amorphous SiO2 film surface with an areal OH density of 4.1/nm², RuO4 adsorbed on a full inhibitor layer of (dimethylamino)trimethylsilane (bound by SiMe3(NMe2) + H* → SiC3H9* + C2H7N; 2.8 per nm²), less one molecule per cell,, surface cell area 1.45 nm²; transition-state theory on rev-vdW-DF2//r²SCAN+rVV10 (remark: not checked against measurements; one patch of a glass that a learned potential made; the slab has a lower form; with estimated vibrations); E_a(molecular desorption, 250 °C) in the Arrhenius rate law 0.25 eV; log10 of the rate coefficient for molecular desorption in s⁻¹ at 150 °C 12.3; log10 of the rate coefficient for molecular desorption in s⁻¹ at 250 °C 12.9
AlN(0001) fully covered by NH2 and NH3 in a 3:1 ratio, one per top Al site, MoF6 adsorbed, surface cell area 1.00 nm²; transition-state theory on r²SCAN+rVV10 (remark: not checked against measurements; includes a surface proton's move; the polar slab has an unscreened field); E_a(molecular desorption, 250 °C) in the Arrhenius rate law 1.42 eV; log10 of the pre-exponential for desorption of the adsorbed molecule without reaction, in s⁻¹, at 250 °C 19.3; log10 of the rate coefficient for molecular desorption in s⁻¹ at 150 °C 2.3; log10 of the rate coefficient for molecular desorption in s⁻¹ at 250 °C 5.6; log10 of the rate coefficient for molecular desorption in s⁻¹ at 350 °C 7.8; log10 of the rate coefficient for molecular desorption in s⁻¹ at 450 °C 9.4
amorphous HfO2 film surface with an areal OH density of 6.7/nm², HfCl4 adsorbed on a full inhibitor layer of ethanethiol (bound by EtSH + OH* → C2H5S* + H2O; 3.3 per nm²), surface cell area 1.19 nm²; transition-state theory on HSE06-D3(BJ)//r²SCAN+rVV10 (remark: not checked against measurements; one patch of a glass that a learned potential made; with estimated vibrations); E_a(molecular desorption, 250 °C) in the Arrhenius rate law 1.64 eV; log10 of the rate coefficient for molecular desorption in s⁻¹ at 150 °C -1.3; log10 of the rate coefficient for molecular desorption in s⁻¹ at 250 °C 2.4; log10 of the rate coefficient for molecular desorption in s⁻¹ at 350 °C 4.9
pristine Ru(0001), tetrakis(dimethylamido)hafnium adsorbed on a full inhibitor layer of iodoethane (bound by EtI → C2H4* + I* + ½ H2; 2.5 per nm²), surface cell area 1.57 nm²; transition-state theory on optB88-vdW//r²SCAN+rVV10 (remark: not checked against measurements; with estimated vibrations); E_a(molecular desorption, 250 °C) in the Arrhenius rate law 0.96 eV; log10 of the rate coefficient for molecular desorption in s⁻¹ at 150 °C 7.6; log10 of the rate coefficient for molecular desorption in s⁻¹ at 250 °C 9.8; log10 of the rate coefficient for molecular desorption in s⁻¹ at 350 °C 11.3
pristine Cu(111), bis(ethylcyclopentadienyl)ruthenium adsorbed on a full inhibitor layer of ethanol (bound by EtOH → C2H5O* + ½ H2; 4.7 per nm²), less one molecule per cell,, surface cell area 1.48 nm²; transition-state theory on optB88-vdW//r²SCAN+rVV10 (remark: not checked against measurements; with estimated vibrations); E_a(molecular desorption, 250 °C) in the Arrhenius rate law 0.82 eV; log10 of the rate coefficient for molecular desorption in s⁻¹ at 150 °C 8.5; log10 of the rate coefficient for molecular desorption in s⁻¹ at 250 °C 10.4; log10 of the rate coefficient for molecular desorption in s⁻¹ at 350 °C 11.6
pristine Mo(110), MoCl5 adsorbed on a full inhibitor layer of 1,2,4-triazole (bound by triazole → C2H3N3*; 2.6 per nm²), less one molecule per cell,, surface cell area 1.54 nm²; transition-state theory on optB88-vdW//r²SCAN+rVV10 (remark: not checked against measurements; with estimated vibrations); E_a(molecular desorption, 400 °C) in the Arrhenius rate law 6.36 eV; log10 of the rate coefficient for molecular desorption in s⁻¹ at 250 °C -43.2; log10 of the rate coefficient for molecular desorption in s⁻¹ at 400 °C -29.5; log10 of the rate coefficient for molecular desorption in s⁻¹ at 550 °C -20.9
pristine W(110), HfI4 adsorbed on a full inhibitor layer of aniline (bound by aniline → C6H6N* + ½ H2; 2.0 per nm²), surface cell area 1.48 nm²; transition-state theory on optB88-vdW//r²SCAN+rVV10 (remark: not checked against measurements; the inhibitors move aside, over an unknown barrier; with estimated vibrations); E_a(molecular desorption, 250 °C) in the Arrhenius rate law 2.68 eV; log10 of the rate coefficient for molecular desorption in s⁻¹ at 150 °C -13.1; log10 of the rate coefficient for molecular desorption in s⁻¹ at 250 °C -7.0; log10 of the rate coefficient for molecular desorption in s⁻¹ at 350 °C -2.9
amorphous TiO2 film surface with an areal OH density of 4.1/nm², MoCl5 adsorbed on a full inhibitor layer of (dimethylamino)trimethylsilane (bound by SiMe3(NMe2) + H* → SiC3H9* + C2H7N; 3.4 per nm²), less one molecule per cell,, surface cell area 1.46 nm²; transition-state theory on r²SCAN+rVV10 (remark: not checked against measurements; one patch of a glass that a learned potential made; with estimated vibrations); E_a(molecular desorption, 400 °C) in the Arrhenius rate law 0.85 eV; log10 of the pre-exponential for desorption of the adsorbed molecule without reaction, in s⁻¹, at 400 °C 18.6; log10 of the rate coefficient for molecular desorption in s⁻¹ at 250 °C 10.4; log10 of the rate coefficient for molecular desorption in s⁻¹ at 400 °C 12.2
clean, unfunctionalized surface of amorphous Al2O3, tetrakis(dimethylamido)hafnium adsorbed on a full inhibitor layer of (dimethylamino)trimethylsilane (bound by SiMe3(NMe2) → SiC4H12N* + CH3*; 0.9 per nm²), surface cell area 1.11 nm²; transition-state theory on HSE06-D3(BJ)//r²SCAN+rVV10 (remark: not checked against measurements; one patch of a glass that a learned potential made; with estimated vibrations); E_a(molecular desorption, 250 °C) in the Arrhenius rate law 1.19 eV; log10 of the rate coefficient for molecular desorption in s⁻¹ at 150 °C 4.9; log10 of the rate coefficient for molecular desorption in s⁻¹ at 250 °C 7.7; log10 of the rate coefficient for molecular desorption in s⁻¹ at 350 °C 9.5
bare TiN(100), (1-ethyl-1,4-cyclohexadiene)(ethylbenzene)ruthenium adsorbed on a full inhibitor layer of bis(dimethylamino)dimethylsilane (bound by SiMe2(NMe2)2 → SiC4H12N* + C2H6N*; 1.1 per nm²), 1.78 nm² cell; transition-state theory on optB88-vdW//r²SCAN+rVV10 (remark: not checked against measurements; its electronic state is in doubt; with estimated vibrations); E_a(molecular desorption, 250 °C) in the Arrhenius rate law 0.86 eV; log10 of the rate coefficient for molecular desorption in s⁻¹ at 150 °C 8.8; log10 of the rate coefficient for molecular desorption in s⁻¹ at 250 °C 10.8; log10 of the rate coefficient for molecular desorption in s⁻¹ at 350 °C 12.1
amorphous MoO3 with 4.1 OH per nm² (a model of molybdenum's native oxide), bis(acetylacetonato)dioxomolybdenum adsorbed, 1.46 nm² cell; transition-state theory on HSE06-D3(BJ)//r²SCAN+rVV10 (remark: not checked against measurements; one patch of a glass that a learned potential made); E_a(molecular desorption, 250 °C) in the Arrhenius rate law 1.60 eV; log10 of the rate coefficient for molecular desorption in s⁻¹ at 150 °C 0.1; log10 of the rate coefficient for molecular desorption in s⁻¹ at 250 °C 3.8; log10 of the rate coefficient for molecular desorption in s⁻¹ at 350 °C 6.2; log10 of the rate coefficient for molecular desorption in s⁻¹ at 450 °C 8.0
amorphous Ta2O5 film surface with an areal OH density of 4.7/nm², MoCl5 adsorbed on a full inhibitor layer of butanethiol (bound by BuSH + OH* → C4H9S* + H2O; 3.1 per nm²), surface cell area 1.27 nm²; transition-state theory on rev-vdW-DF2//r²SCAN+rVV10 (remark: not checked against measurements; one patch of a glass that a learned potential made; other bonds change too; the slab has a lower form; with estimated vibrations); E_a(molecular desorption, 400 °C) in the Arrhenius rate law 1.10 eV; log10 of the rate coefficient for molecular desorption in s⁻¹ at 250 °C 6.3; log10 of the rate coefficient for molecular desorption in s⁻¹ at 400 °C 8.7; log10 of the rate coefficient for molecular desorption in s⁻¹ at 550 °C 10.2